Calculated properties

At the PET-MAD-S 1.6 (machine-learned potential) level, RaCoO6At (P312) shows a shear modulus (VRH average) of 38.95 GPa, an E_VRH of 101.5 GPa, a C11 of 179.2 GPa, a C12 of 95.43 GPa, a C13 of 49.05 GPa and a C33 of 93.72 GPa. According to HSE06, Ba2Sr2PbTe5 (Amm2) has a mean atomic volume of 40 Å^3/atom. At the r2SCAN level, Pb2UCoO6 (Fm-3m) (remark: doubtful) shows an electronic density of states near the Fermi level (within about 0.4 eV) of 0.539 states/eV per atom and a degree of spin polarisation around E_F of -59.35 %. At the optB88-vdW level, NbSnPb (Cc) shows an electronic density of states near the Fermi level (within about 0.4 eV) of 0.568 states/eV per atom. According to HSE06, the (110) surface of MgNi2Al (Fm-3m) (10.3 Å film) has a calculated band gap of 0.0 eV. According to r2SCAN, Hf3TaNb2C6 (C2/m) has a closest atom–atom distance of 2.242 Å. At the HSE06 level, a neutral Sb-on-P antisite in InGaPSb (I212121) (32-atom cell) shows a calculated widest DOS gap near the Fermi level E_F of 0.885 eV and a calculated highest occupied to lowest unoccupied eigenvalue gap of 0.885 eV. According to HSE06, a (111)-oriented surface of Cu3Au-type MgPt3 (9.0 Å slab) has a work function φ of 4.9 eV.